* TiO2 in P4_2/mnm, rutile-type structure, shear on (010) along [001], other stresses relaxed: RPBE (remark: not checked against measurements; in r2SCAN an instability sets in before the peak) engineering shear strain at peak shear stress 31.5 %
* the gas-phase reaction SbH2Et → SbH3 + C2H4: PBE0-D3(BJ) (remark: not checked against measurements) one-step activation enthalpy at 298 K 236.2 kJ mol⁻¹, one-step entropy change on activation at 298 K and 1 bar 3 J/(mol K)
* bare (110) surface of InP, etch step *In + *PH2 + HF(g) → *In-F + PH3(g) (HF turning PH2 into PH3; once the site has reacted with 2 HF), 1.47 nm² surface cell: r2SCAN+rVV10 (remark: its k-points omit Γ, so the gap may be too wide) highest occupied level of the slab relative to the vacuum level before reaction -5.67 eV, LUMO level of the slab before the etch step (E_vac = 0) -3.75 eV, highest occupied energy level of the slab relative to vacuum after the reaction step and removal of any gaseous product -6.04 eV, lowest unoccupied energy level of the slab relative to vacuum after the reaction step and removal of any gaseous product -4.15 eV
* N on O's site near the interface of amorphous Al2O3 on amorphous InGa3Zn2O8, 0.2 Å into the amorphous InGa3Zn2O8 from interface 1, at a site bonded to 1 Al + 1 Ga + 1 Zn: TASK (remark: one site in one model; a nearby site is lower; a lower state of another sort isn't counted; includes a wider rearrangement of the stack; not converged with the cell's size; an unsure charge correction; its depth differs with its charge; the same calculation in HSE06 missed its lab check) effective electron correlation energy, U_eff, of the defect in charge state +4 0.63 eV
* amorphous InGaZnO4, O atom (bonded to 1 In and 2 Zn; 3.70 Å from the defect) at an O vacancy holding one H (charge -1; as H on metal; the missing O was bonded to 2 In, 1 Ga and 1 Zn; nearest metals In at 1.8 Å, Zn at 1.9 Å, Ga at 2.3 Å, In at 2.6 Å and Zn at 3.0 Å): HSE06 on r2SCAN geometries (remark: such values missed their lab check; a learned potential made the glass; it may ionize in a larger cell; metals trap two of the electrons, and in HSE06 such forms are almost never as stable as charge +1) ¹⁷O quadrupole coupling C_Q (eQV_zz/h) 2.79 MHz
* amorphous In-Ga-Zn-O (In:Ga:Zn = 2:1:1), O atom (bonded to 1 In, 1 Ga and 2 Zn at 1.83 to 2.26 Å), non-defective cell, melt-quench realization 8: HSE06 on r2SCAN geometries (remark: such values missed their lab check; a learned potential made the glass) ¹⁷O quadrupole coupling C_Q (eQV_zz/h) 3.56 MHz
* ligand redistribution SiHCl(CH3)2(g) + AlH3(g) → SiH2ClCH3(g) + AlH2(CH3)(g): transition-state theory with Eckart tunneling on r2SCAN-D4//ωB97X-D3(BJ) (remark: not checked against measurements) log10 k_HPL at 100 °C (k in cm³/molecule/s) -23.7, log10 k_HPL at 200 °C (k in cm³/molecule/s) -21.7, log10 k_HPL at 300 °C (k in cm³/molecule/s) -20.4, log10 k_HPL at 400 °C (k in cm³/molecule/s) -19.4
* bare RuAl(110) surface, ordered monolayer of the alkyne C14H26 (R-C≡CH → RCC* + ½ H2, R = dodecyl), 3.19 molecules/nm², 2 per cell: optB88-vdW on rev-vdW-DF2 geometries (remark: this kind of calculation missed its lab check; r2SCAN+rVV10's magnetism here may be an artefact; such changes were mostly too negative; noisy by about 0.05 eV) work-function modification Δϕ due to the coating -1.03 eV
* amorphous In-Ga-Zn-O (In:Ga:Zn = 2:1:2), In atom (with a share of the trapped electrons; neighbours O at 2.11, 2.13, 2.14 and 2.39 Å; nearest metal Ga at 3.00 Å; 1.9 Å from the defect) at an O vacancy (charge 0; the missing O was bonded to 2 In and 2 Ga; nearest metals In at 1.9 Å, Ga at 2.1 Å, Ga at 2.2 Å, In at 2.4 Å and Zn at 2.9 Å): LAK on r2SCAN geometries (remark: such values missed their lab check, which had only other elements; a learned potential made the glass; it may ionize in a larger cell) ¹¹⁵In C_Q -78 MHz, quadrupolar asymmetry parameter ηQ 0.12
* subsurface interstitial N under the Si-terminated NbSi2(10-12) surface, 1.0 N atoms/nm², most stable site up to 2.15 Å deep: rev-vdW-DF2 N z-coordinate relative to the top atoms of the clean slab (positive towards vacuum) -1.36 angstrom, r(N–nearest Si) 1.74 angstrom, r(N–nearest Nb) 2.18 angstrom, partial charge on N from Bader analysis -2.06 e
* amorphous In-Ga-O with In:Ga = 3:1, O atom (bonded to 2 In and 1 Ga; 3.95 Å from the defect) at an O vacancy (charge 0; the missing O was bonded to 3 In; nearest metals In at 1.6 Å, In at 1.8 Å, In at 2.3 Å, Ga at 3.6 Å and In at 3.8 Å): r2SCAN (remark: not checked against measurements; a learned potential made the glass; with the core hole its sign may differ) initial-state O 1s core-level binding energy shift relative to the O average in the defect-free film 0.05 eV, O 1s binding energy shift in the initial-state approximation, relative to the same atom without the defect -0.14 eV
* 4H-SiC in P6_3mc, Si-site Tc, 4H polytype, charge 0, spin 1/2, on the quasi-cubic site of Si, about C1 symmetry, nucleus: Si with 4 C at 1.87 to 1.89 Å, 3.12 Å from the atom with the most spin: r2SCAN on HSE06 geometries net spin within the atom's Voronoi cell 0.015 electrons